DFT results

hexagonal La2O3 (space group P-3m1), N on O's site next to N on O's site, charge -1, spin 1/2, on the O site with 6 La at a mean 2.73 Å and the O site with 4 La at a mean 2.39 Å, about Cs symmetry, nucleus: La with 2 N at 2.34 to 2.78 Å and 5 O at 2.37 to 2.83 Å, 2.78 Å from the atom with the most spin, mean of 2 alike by DFT-HSE06 (remark: this charge is never the stable one; the isotropic part lacks core polarization) -> eigenvalue of the ¹³⁹La hyperfine interaction tensor with the smallest absolute value -12.0 MHz, lanthanum-139 principal hyperfine constant A_2 (second largest in magnitude) -13.8 MHz, principal ¹³⁹La hyperfine coupling of largest magnitude 15.6 MHz
amorphous multicomponent oxide with In, Ga and Zn cations in a mole ratio of 10:1:1, In atom (with a share of the trapped electrons; neighbours O at 2.19, 2.23, 2.27 and 2.29 Å; nearest metal In at 3.10 Å; 3.23 Å from the defect) at interstitial H (charge -1; as a hydroxyl; nearest metals In at 2.7 Å, In at 2.8 Å, Zn at 2.9 Å, In at 3.2 Å and In at 3.3 Å) by DFT-r2SCAN (remark: such values missed their lab check, which had only other elements; a learned potential made the glass; it may ionize in a larger cell; metals trap two of the electrons, and in HSE06 such forms are almost never as stable as charge +1) -> quadrupole coupling constant C_Q of ¹¹⁵In 265 MHz, quadrupolar asymmetry parameter η_Q 0.60
InGaZnO4 (space group P2/m), Al on Ga's site next to interstitial O, with its cations ordered, net spin 1 μB at charge +1 and 0 μB at charge 0 by DD-r2SCAN (remark: such barriers missed their lab check, and real ones can be far lower) -> electron capture barrier E_b (classical, CCD, initial charge state q = +1) 0.22 eV
monoclinic hafnia (space group No. 14), Br(O), charge +2, spin 1/2, on the O site with 3 Hf at a mean 2.08 Å, about C1 symmetry, nucleus: O with 3 Hf at 2.08 to 2.14 Å, 5.29 Å from the atom with the most spin by r2SCAN on HSE06 geometries (remark: this charge is never the stable one; in a test radical the isotropic part was over 25% off the all-electron value) -> isotropic hyperfine parameter a for ¹⁷O -6.84 MHz, ¹⁷O anisotropic HFCC A_aniso (A∥ = A_iso + 2A_aniso) -4.45 MHz